Formula & Symmetry & Method & Average Zr-site bond length (4 nearest neighbors) [Å] \\
\hline
ZrGeSiO6 & P2 & GGA-PBE & 1.958 \\